DFT results

amorphous SiO2 with 4.1 OH per nm², (ethylcyclopentadienyl)(pyrrolyl)ruthenium adsorbed, 1.45 nm² cell by transition-state theory on rev-vdW-DF2//r2SCAN+rVV10 (remark: not checked against measurements; one patch of a glass that a learned potential made; the slab has a lower form) => Arrhenius activation energy for molecular desorption (250 °C) 1.35 eV, log10 of the molecular desorption rate constant in s⁻¹ at 150 °C 2.6, log10 of the molecular desorption rate constant in s⁻¹ at 250 °C 5.7, log10 of the molecular desorption rate constant in s⁻¹ at 350 °C 7.8, log10 of the molecular desorption rate constant in s⁻¹ at 450 °C 9.3